Computed values

RPBE gives the Fe5Zn (001) surface in P4/mmm (slab: large) a H adsorption energy (RPBE) of -0.24 eV, a N adsorption energy (RPBE) of -0.97 eV and a difference in energy of adsorption (H minus N) at the GGA-RPBE level of 0.73 eV.
RPBE predicts that the (0001) surface of Au2Nb4N3 in R-3m (slab: large) has a H adsorption energy (RPBE) of 0.06 eV, an adsorption energy of OH calculated with the RPBE functional of 0.77 eV and a RPBE adsorption energy of H relative to that of OH of -0.70 eV.
RPBE predicts that the LaAu2HgCd8 (210) surface in I41/amd (slab: large) (remark: relaxed again to a volume 8% larger than its try's) has a H adsorption energy (RPBE) of 0.10 eV, an adsorption energy of CO calculated with the RPBE functional of -0.48 eV and a RPBE adsorption energy of H relative to that of CO of 0.58 eV.
RPBE gives the Pt8Cu7In3 (331) surface in Cmmm a H adsorption energy (RPBE) of -0.43 eV.
RPBE predicts that the (100) surface of LiRh4In5 in C2/m has a H adsorption energy (RPBE) of -0.43 eV.
RPBE predicts that the (10-10) surface of IrPt3Sn4 in P-3m1 (slab: large) has a H adsorption energy (RPBE) of -0.36 eV, a S adsorption energy (RPBE) of -0.35 eV and a difference in energy of adsorption (H minus S) at the GGA-RPBE level of -0.01 eV.
RPBE predicts that the Ni5ZnGe3 (10-10) surface in P63/mcm (slab: large) has a H adsorption energy (RPBE) of -0.35 eV, a S adsorption energy (RPBE) of -0.99 eV and a difference in energy of adsorption (H minus S) at the GGA-RPBE level of 0.64 eV.
RPBE predicts that the (101) surface of MgIrGe in Pnma has a H adsorption energy (RPBE) of -0.66 eV, an adsorption energy of OH calculated with the RPBE functional of -0.99 eV and a RPBE adsorption energy of H relative to that of OH of 0.33 eV.
RPBE gives the (010) surface of Ti6CCl14 in Cmce (remark: relaxed again to a b axis 26% longer than its try's) a H adsorption energy (RPBE) of 1.55 eV.
RPBE predicts that the Ti5Os2O2 (001) surface in I4/mmm (slab: large) has a H adsorption energy (RPBE) of 0.24 eV.
RPBE predicts that the Hf3Ge2As4 (101) surface in Pnma has a H adsorption energy (RPBE) of -0.58 eV.
RPBE predicts that the HfPdAu (001) surface in P4/nmm has a H adsorption energy (RPBE) of -0.01 eV, an adsorption energy of CO calculated with the RPBE functional of -0.52 eV and a RPBE adsorption energy of H relative to that of CO of 0.52 eV.
RPBE predicts that the UPt7Ag2 (100) surface in C2/m has a H adsorption energy (RPBE) of -0.25 eV, a S adsorption energy (RPBE) of -0.96 eV and a difference in energy of adsorption (H minus S) at the GGA-RPBE level of 0.71 eV.
RPBE gives the (001) surface of Ba4RuO6 in I4/mmm (slab: large) a H adsorption energy (RPBE) of -0.38 eV, an adsorption energy of CO calculated with the RPBE functional of -0.71 eV and a RPBE adsorption energy of H relative to that of CO of 0.33 eV.
RPBE gives RhPt3Sb4 in P-3m1 (slab: large) a H adsorption energy (RPBE) of -0.10 eV.
RPBE predicts that the NiIrSn2 (11-20) surface in P-3m1 has a H adsorption energy (RPBE) of -0.54 eV.